DFT results

ωB97X-D3(BJ) predicts that a gas-phase ligand-exchange intermediate (reactants WBr₅ + TiCl₄, products WBr₄Cl + TiBrCl₃) (doublet, both the original and the newly formed bonds present) has a r(W–Br) of the scissile bond of 2.56 Å, a Mayer bond order (MBO) of the W–Br bond cleaved during the reaction of 0.69, a r(Ti–Cl) of the scissile bond of 2.55 Å, a Mayer bond order (MBO) of the Ti–Cl bond cleaved during the reaction of 0.48, a W–Cl separation for the bond created by the reaction of 2.41 Å and a MBO of the W–Cl bond that forms in the reaction of 0.73.